Simulation summary

trigonal TaSiC2 (space group P3m1) / AM05 / density of states N(E) averaged over approximately EF ± 0.4 eV 0.283 states/eV per atom
trigonal Al2GaP3 (space group P3m1), -0.8% biaxial strain in the (0001) plane / GW (G0W0 from PBE) / computed band gap 2.14 eV
tetragonal Y2Se2Te (space group I-4m2), at 4 GPa / PBE / volume per atom 31.9 Å³ per atom
rhombohedral AlZnScO4 (space group R3m), +1.5% biaxial strain in the (0001) plane / PET-OMat-S (machine-learned potential) / energy relative to the unstrained structure 4.296 meV per atom / mean in-plane stress σ∥ (positive = tensile) 4.028 GPa
PbZrTe3 (space group P4mm) / MACE-MPA-0 (machine-learned potential) (remark: doubtful: it relaxed to a cell whose proportions differ from the given one's by over 8%) / volume per atom 38.4 Å³ per atom
tetragonal Ta2Se5 (space group I4/mmm) / PBE / density ρ 4.492 g cm⁻³ / average nearest-neighbor distance ⟨dNN⟩ 2.452 Å / a-axis lattice constant 6.845 Å / c-axis length 11.94 Å / minimum pair distance r_min around Ta sites 2.404 Å
CrB-type YbSi (space group Cmcm) / r2SCAN (remark: doubtful) / average band velocity magnitude at EF 0.754 10⁵ m/s
hexagonal Al7Ag (space group P-6m2) / PBE / density of states N(E) averaged over approximately EF ± 0.2 eV 0.392 states/eV per atom
Sn2S3Se (space group Cm) / HSE06 / computed band gap 1.71 eV
Nb4W2C3 (space group C2/m) / r2SCAN / density ρ 10.60 g cm⁻³ / average nearest-neighbor distance ⟨dNN⟩ 2.158 Å / a-axis lattice constant 16.17 Å / b-axis lattice constant 3.100 Å / c-axis length 4.846 Å / angle β between the conventional lattice vectors a and c 90.16 deg
tetragonal VTiPb2O6 (space group P4/mmm) / PET-OMat-S (machine-learned potential) / K0 165 GPa
rhombohedral Fe2BiTiO6 (space group R3), -1.6% uniaxial strain along [0001] / MACE-MPA-0 (machine-learned potential) / volume per atom 12.1 Å³ per atom
tetragonal NiRuSi4 (space group P4/mmm) / PBEsol / K0 170 GPa
tetragonal Au5Pt3 (space group P4mm) / PET-OMat-S (machine-learned potential) / K0 170 GPa
orthorhombic Mg3PbS2Se2 (space group Cmmm) / AM05 / hole effective mass (harmonic mean over directions) 0.515 m₀ / isotropic shear modulus μ (Hill approximation) 36.21 GPa / VRH Young's modulus 90.72 GPa / Poisson's ratio νH in the Hill approximation 0.253 / aggregate compressional wave velocity VP 4.774 km s⁻¹
tetragonal Cd2SSe (space group P4/mmm) / PBE / isotropic shear modulus μ (Hill approximation) 30.57 GPa / VRH Young's modulus 79.40 GPa / Poisson's ratio νH in the Hill approximation 0.299 / aggregate compressional wave velocity VP 4.129 km s⁻¹ / shear sound speed (polycrystalline) 2.212 km s⁻¹ / θD from elastic constants 261.2 K
orthorhombic ReW3S8 (space group Pmm2) / PBE+D3(BJ) / formation enthalpy -0.82 eV atom⁻¹
orthorhombic Ta2TiSi6 (space group C222) / PW91 / density of states N(E) averaged over approximately EF ± 0.2 eV 0.236 states/eV per atom
orthorhombic AlAgTa2 (space group Pmmm) / PBE (remark: doubtful) / average band velocity magnitude at EF 3.589 10⁵ m/s
cubic In4AsP3 (space group P-43m) / GW (G0W0 from PBE) / computed band gap 0.58 eV
tetragonal diplatinum silicide (space group I4/mmm), +1% biaxial strain in the (001) plane / PBEsol (remark: without LO-TO splitting) / top zone-centre optical mode 337 1/cm
orthorhombic AlGa2InSb4 (space group Pmm2), -2.25% biaxial strain in the (100) plane / SevenNet-0 (machine-learned potential) / energy relative to the unstrained structure 6.103 meV per atom / mean in-plane stress σ∥ (positive = tensile) -1.374 GPa
rhombohedral InScO3 (space group R3c), -1% biaxial strain in the (0001) plane / PBEsol / a-axis lattice constant 5.347 Å / c-axis length 14.56 Å / density ρ 5.742 g cm⁻³ / average nearest-neighbor distance ⟨dNN⟩ 2.059 Å / shortest O–neighbor distance in the first coordination shell 2.044 Å / first-shell O bond distance (max.) 2.263 Å
orthorhombic NbTiGe2Si2 (space group F222) / r2SCAN / density of states N(E) averaged over approximately EF ± 0.2 eV 0.270 states/eV per atom